formula & space group & functional & remark & energy of mixing from Ti2NbMn3 and Hf2NbMn3 in the P4/mmm structure [meV/atom] \\
\hline
Mn$_3$NbTiHf & I4/mmm, tetragonal & rVV10 & doubtful: it includes the strain energy of another functional's geometry & 19.61 \\